## W2CrSe4Te2 (space group P3m1), neutral Se vacancy (site 3 of 4), 36-atom cell, from the pure elements
optB88-vdW results
remark: doubtful: it includes the strain energy of another functional's geometry
formation energy: 3.55 eV

## cadmium diarsenide (space group I4_122, tetragonal), zinc atom occupying a cadmium lattice site (Zn_Cd), 1 in 8
LDA results
remark: doubtful: it includes the strain energy of another functional's geometry
substitution energy: -0.01 eV